First-principles data

PBEsol run on IrBiS in Pca21, Sn substituting for Bi, 1 in 8 finished: substitutional energy = -0.16 eV
MACE-MPA-0 (machine-learned potential) run on AgTaCl6 in R-3, Au-on-Ag substitution (Au_Ag), site fraction 1/4 finished: substitutional energy = 1.30 eV
vdW-DF-C09 run on AuGa2 in I4/mmm, Cd substituting for Ga, under -1% of biaxial strain in the (001) plane, 1 in 16 (remark: doubtful: it includes the strain energy of another functional's geometry) finished: substitutional energy = 0.31 eV
PET-OMat-S (machine-learned potential) run on Sr2Pd4GeAs3 in C222, Na substituting for Sr, 1 in 6 finished: substitutional energy = 1.84 eV
LDA run on L12 Pt3In, Au-on-In substitution (Au_In), site fraction 1/8 (remark: doubtful: it includes the strain energy of another functional's geometry) finished: substitutional energy = 2.08 eV
r2SCAN+D3(BJ) run on 2H-tungsten disulfide, Ir-on-W substitution (Ir_W), site fraction 1/8 finished: substitutional energy = 4.12 eV
vdW-DF3-opt2 run on yttrium hexaboride in Pm-3m, Re-on-Y substitution (Re_Y), site fraction 1/8 (remark: doubtful: it includes the strain energy of another functional's geometry) finished: substitutional energy = 6.33 eV
HSE06 run on Zr2Sn in P6_3/mmc, Hf-on-Zr substitution (Hf_Zr) (11-fold site), site fraction 1/24 finished: substitutional energy = 0.32 eV